(010) Ca2RhGeSn surface in C2/m, no. 12, thickness t = 4.4 Å; hybrid DFT (HSE06) (remark: doubtful: it includes the strain energy of another functional's geometry); surface energy per unit area: 1.03 J m⁻²
Cd2ZnS2Te in Imm2, no. 44; DFT-PBEsol; E_f: -0.55 eV per atom